## tetragonal Ag₂GaAlS₄ (I-4), (101)-oriented surface
r2SCAN+rVV10 results
surface energy σ: 0.6 J/m^2